Crystal & Symmetry & Method & Result \\
\hline
Ca$_{2}$SiO$_{3}$Cl$_{2}$ & #87 & r2SCAN & electron Frohlich coupling 2.95; electron polaron binding 142 meV; electron polaron mass 0.90 m_e; hole Frohlich coupling 9.49; mean longitudinal polar phonon 46 meV \\
ordered Hg$_{0.5}$Zn$_{0.5}$Se & #31 & r2SCAN & Frohlich mass (hole) 0.39 m_e; Frohlich mass (electron) 0.048 m_e \\